r2SCAN+rVV10 gives a shorted PbTiO3-based FeCAP (P4mm phase, (001) orientation) with Pt(001) electrodes (17 cation planes thick, ending in TiO2, fcc Pt strained to fit the film, abrupt single-domain model, with Nb in place of all the outermost cations at its top interface, polarized toward the top interface, planes counted from the interface that the polarization points away from) (remark: not checked against measurements) an out-of-plane polar cation-anion offset in cation plane 13 of 0.34 Å, an out-of-plane polar cation-anion offset in cation plane 14 of 0.47 Å, an out-of-plane polar cation-anion offset in cation plane 15 of 0.34 Å, an out-of-plane polar cation-anion offset in cation plane 16 of 0.47 Å and an out-of-plane polar cation-anion offset in cation plane 17 of 0.68 Å.
r2SCAN+rVV10 gives a shorted BaTiO3-based FeCAP (P4mm phase, (001) orientation) with V(001) electrodes (16 cation planes thick, ending in TiO2 below and BaO above, bcc V strained to fit the film, abrupt single-domain model, polarized away from the top interface, planes counted from the interface that the polarization points away from) (remark: not checked against measurements; the electrode is strained by up to 5.9%) an out-of-plane polar cation-anion offset in cation plane 13 of 0.11 Å, an out-of-plane polar cation-anion offset in cation plane 14 of 0.11 Å, an out-of-plane polar cation-anion offset in cation plane 15 of 0.09 Å and an out-of-plane polar cation-anion offset in cation plane 16 of 0.01 Å.
r2SCAN+rVV10 gives tetragonal-phase (P4mm) PbTiO3(001) with RuO2-terminated SrRuO3(001) top and bottom contacts shorted together (17 cation planes thick, ending in PbO, cubic perovskite SrRuO3 strained to fit the film, abrupt single-domain model, with Ba in place of all the outermost cations at its top interface, polarized toward the top interface, planes counted from the interface that the polarization points away from) (remark: not checked against measurements) an out-of-plane polar cation-anion offset in cation plane 13 of 0.21 Å, an out-of-plane polar cation-anion offset in cation plane 14 of 0.18 Å, an out-of-plane polar cation-anion offset in cation plane 15 of 0.20 Å, an out-of-plane polar cation-anion offset in cation plane 16 of 0.16 Å and an out-of-plane polar cation-anion offset in cation plane 17 of 0.21 Å.
r2SCAN+rVV10 gives a (001)-oriented ferroelectric PbTiO3 film (P4mm) sandwiched between short-circuited rhodium-terminated RhAl(001) electrodes (single-domain TiO2-terminated slab, 17 cation layers thick, CsCl-type RhAl constrained to the slab's in-plane lattice, abrupt contacts, polarization directed away from the contact where layer numbering starts) (remark: not checked against measurements; the electrode is strained by up to 7.8%) an out-of-plane polar cation-anion offset in cation plane 13 of 0.27 Å, an out-of-plane polar cation-anion offset in cation plane 14 of 0.35 Å, an out-of-plane polar cation-anion offset in cation plane 15 of 0.27 Å, an out-of-plane polar cation-anion offset in cation plane 16 of 0.30 Å and an out-of-plane polar cation-anion offset in cation plane 17 of 0.25 Å.